Within r2SCAN meta-GGA, IrIn3 (#62) is found to have a mean Ir on-site force constant of 156 N/m and a mean In on-site force constant of 98 N/m. Within PBEsol + spin-orbit coupling, HfAg (#129) is found to have a resistivity ρ at 300 K of 15 μΩ-cm. Within r2SCAN meta-GGA, KMgBr2Cl (#11) is found to have a root mean square displacement (RMSD) of magnesium atoms along a single axis at 0 K of 6.4 pm, a root mean square displacement (RMSD) of magnesium atoms along a single axis at 300 K of 13.7 pm, a root mean square displacement (RMSD) of chlorine atoms along a single axis at 0 K of 7.1 pm, a root mean square displacement (RMSD) of chlorine atoms along a single axis at 300 K of 18.0 pm, a root mean square displacement (RMSD) of potassium atoms along a single axis at 0 K of 7.0 pm and a root mean square displacement (RMSD) of potassium atoms along a single axis at 300 K of 17.3 pm. gamma-PbGe4O9 was studied in r2SCAN meta-GGA (remark: signs depend on the cell's orientation), where its electro-optical coefficient r22 equals -4.36 pm/V, its electro-optical coefficient r61 equals -3.55 pm/V, its electro-optical coefficient r12 equals -2.93 pm/V, its electro-optical coefficient r63 equals -1.54 pm/V, its electro-optical coefficient r52 equals -1.53 pm/V and its electro-optical coefficient r41 equals -1.16 pm/V. P-type carriers in Ca2Ga2GeO7 (#4) was studied in HSE06 + spin-orbit coupling (remark: The holes are so heavy that they may hop rather than move in bands, which the calculation assumes), where its Seebeck coefficient α for a doping density of 1e+18/cm³ at 600 K equals 783 μV/K, its Seebeck coefficient α for a doping density of 1e+19/cm³ at 600 K equals 585 μV/K, its Seebeck coefficient α for a doping density of 1e+20/cm³ at 600 K equals 387 μV/K and its Seebeck coefficient α for a doping density of 1e+21/cm³ at 600 K equals 196 μV/K. Within r2SCAN + spin-orbit coupling, SrWON2 (#1) (remark: The undoped crystal's own electrons and holes change the coefficient by 10 μV/K or more up to 10¹⁹ per cm³ at 900 K, and the second set's often at heavier doping and lower temperature too. Those values hang on the gap, and on giving electrons and holes the same relaxation time. r2SCAN usually makes a gap too narrow. HSE06 gives these bands a gap of 1.41 eV) is found to have an undoped Seebeck coefficient along the best-conducting direction at 600 K of -304 μV/K, an undoped Seebeck coefficient along the best-conducting direction at 900 K of -247 μV/K, a thermopower S at 600 K (undoped, direction of second-highest electrical conductivity) of -543 μV/K, a thermopower S at 900 K (undoped, direction of second-highest electrical conductivity) of -341 μV/K, a Seebeck coeff. (intrinsic, 3rd most conductive direction, 600 K) of 836 μV/K and a Seebeck coeff. (intrinsic, 3rd most conductive direction, 900 K) of 598 μV/K. Within r2SCAN meta-GGA, SnV2O7 (#205) (remark: has imaginary modes) is found to have a largest imaginary phonon frequency of -32 cm⁻¹ and an ω_max of 1056 cm⁻¹. Within r2SCAN meta-GGA, LaScS3 (#62) (at 300 kelvin) is found to have a lattice contribution to the thermal conductivity along a within one grain of size 100 nm of 1.2 W/(m·K), a grain-interior phonon thermal conductivity parallel to b at 100 nm grain size of 2.4 W/(m·K) and a phonon thermal conductivity in the c direction inside one 100 nm grain of 1.4 W/(m·K). Within r2SCAN + spin-orbit coupling, CuGeSiP3 (#8) (remark: The undoped crystal's own electrons and holes change the coefficient by 10 μV/K or more up to 10²⁰ per cm³ at 300 K, up to 10²⁰ at 600 K and up to 10²⁰ at 900 K, and the second set's often at heavier doping and lower temperature too. Those values, of which some even have their sign reversed, hang on the overlap, and on giving electrons and holes the same relaxation time. r2SCAN can close a real gap. HSE06 gives these bands a gap of 0.37 eV) is found to have a Seebeck coeff. (intrinsic, 3rd most conductive direction, 300 K) of 48 μV/K, a Seebeck coeff. (intrinsic, 3rd most conductive direction, 600 K) of -57 μV/K and a Seebeck coeff. (intrinsic, 3rd most conductive direction, 900 K) of -140 μV/K. Within r2SCAN meta-GGA, SrMgZnF6 (#163) is found to have a wavenumber shift per unit pressure of the highest-lying mode of 7.1 cm-1/GPa, a mode Grüneisen parameter of the highest-frequency phonon of 0.99, a smallest Gruneisen parameter of phonon modes at 50 cm-1 and above of -3.6 and a bulk modulus B of 73 GPa. Y2Mg2Ru (#139) was studied in r2SCAN meta-GGA, where its resistivity ρ at 300 K equals 12 μΩ-cm. Within r2SCAN meta-GGA, chalcopyrite MgGeP2 (at 600 kelvin) is found to have a cubic-to-harmonic force ratio in percent at classical thermal displacements of 24, a percentage of the inverse lifetime of heat-carrying phonons due to four-phonon collisions of 13 and a coherence contribution to lattice thermal conductivity in percent of 2.